* trigonal TiSTe [No. 156], 2D slab, layer count 3: r2SCAN+D3(BJ) density of electronic states g(E) within roughly 0.2 eV on either side of the Fermi level 0.306 states/eV per atom
* (112̄0)-oriented WC-type niobium(III) nitride surface, 7.3 Å thick layer: DFT-PBEsol density of electronic states g(E) within roughly 0.2 eV on either side of the Fermi level 0.569 states/eV per atom